Simulation summary

Formula & Symmetry & Case & Theory & Calculated bandgap [eV] \\
\hline
Cu$_2$HgZrS$_2$Te$_2$ & C2, #5 & -2.25% axial strain in the [001] direction & revPBE0 & 1.70 \\